Simulation summary

V₂CoPd in No. 123 by r2SCAN+rVV10 -> volume 12.5 Å³ per atom
TaVO5 in Pmc21, neutral V-on-Ta antisite, 28-atom cell, from the pure elements by optB88-vdW (remark: doubtful: it includes the strain energy of another functional's geometry) -> formation energy 1.73 eV